First-principles data

compound & case & functional & remark & harmonic average of the effective mass of holes over crystal directions [m_e] \\
\hline
CsCl-type SrO & under 5 GPa pressure & hybrid DFT (HSE06) & doubtful: two programs disagree under PBEsol & 0.713 \\